Calculated properties

Task: estimate the DD-r2SCAN result for a Mg dopant on a Hf site (MgHf) in HfO₂ in Pca2₁, #29 (in its lowest form at each charge) (remark: not checked against measurements).
Answer: relaxation volume (charge state -2, electron reservoir at the VBM) 2.5 Å3, relaxation volume ΔV_rel of the -2 charge state, Fermi energy at the conduction band edge -1.1 Å3, change in formation energy per unit tensile biaxial strain in the (001) plane for charge state -2 with the Fermi level at the valence band maximum -25 meV/% and first derivative of the defect formation energy with respect to tensile strain, [100] uniaxial stress, q = -2, Fermi level pinned at the top of the valence band 28 meV/%

Task: estimate the DD-r2SCAN result for B on C's site next to B on C's site in 3C-SiC in F-43m (in its lowest form at each charge) (remark: not checked against measurements).
Answer: V_rel (q = 0) 8.6 Å3, min. slope of formation energy vs. (001) biaxial tensile strain across orientational variants of the defect, charge 0 -249 meV/%, maximum dE_f/dε over defect orientations for biaxial tensile strain in the (001) plane, charge state 0 -11 meV/%, dE_f/dε for uniaxial stress ∥ [110] (ε > 0 in tension, q = 0, min. over orientations) -137 meV/% and strain derivative of the defect formation energy for uniaxial stress along [110] (tensile strain positive), charge state 0, maximum over defect orientations 125 meV/%